Compound, Space group, Case, Theory, Remark, Electron effective mass m* [m_e]
Ga2AlPAs2, I-4m2, -, PBE, -, 0.09
BiSbTe3, "R3m, no. 160", "sheet, 1 layer", LDA, -, 0.09
W2S3Se, "P2/m, no. 10", "sheet, 2 layers", LDA, doubtful, 0.65
3R-MoSe2, "R3m, no. 160", "sheet, 2 layers", GLLB-SC, -, 0.70
Li4B2O5, "C2/c, no. 15", -, PBE, -, 0.75
W2Mo2Se6TeS, "P3m1, no. 156", -, GLLB-SC, -, 0.68
BiBr3, "C2/m, no. 12", "sheet, 1 layer", r²SCAN+D3(BJ), -, 0.54
In2GaAlO6, Cm, -, PBE, -, 0.22
Bi3SbSeS2Te3, "Cm, no. 8", -, PBE+D3(BJ), -, 0.15
MgCd4HgSe3S3, "Cm, no. 8", -, PBEsol, -, 0.08
CdMg3Zn2Se6, P3m1, -, LDA, -, 0.12
Sc3In2GaN6, "P2/m, no. 10", -, PBE, -, 0.51
ZnGeHf2O6, "R3, no. 146", -, r2SCAN, -, 0.71
MoO3-II, "P2_1/m, no. 11", -, PBEsol, doubtful, 0.83
Th2SiGeO8, "I-4m2, no. 119", -, revTPSS, -, 0.64
ScSbSe2Te, "R3m, no. 160", -, r2SCAN, doubtful, 0.54
Sn2GeSSe5, "Cm, no. 8", -, r2SCAN, -, 0.36
AlInB2O6, R-3, -, LAK, -, 0.61
Al6As4SbP, "C222, no. 21", -, LDA, doubtful, 0.25
Sc4PdPt3Sb4, P-43m, -, PBE, -, 0.97
2H-MoTe2, "P6_3/mmc, no. 194", "sheet, 1 layer", GLLB-SC, -, 0.56
SrCaZnN2, Cmcm, -, r2SCAN, doubtful, 0.40
Zr2Pt2GeSi, "R3m, no. 160", -, PBE, -, 1.16
TaNbP2O10, "P4mm, no. 99", -, r2SCAN, -, 1.65
Be2BrCl3, "Cm, no. 8", -, r²SCAN+D3(BJ), -, 0.60
MnSb2F12, "P-1, no. 2", "sheet, 1 layer", r²SCAN+rVV10, -, 0.79
TlBiF4, "P-42_1m, no. 113", -, mBJ, doubtful, 0.93
SnSiO4, "C2, no. 5", -, PBE, -, 0.68
Cs4HfZrBr12, "R-3m, no. 166", -, PBE, doubtful, 1.77
CrWMo2O12, "P1, no. 1", -, PBE+U, doubtful, 0.84
Ag4AlIn3Te8, C2, -, r2SCAN, -, 0.08
In6Se5S, "Cm, no. 8", -, PBE+D3(BJ), -, 0.08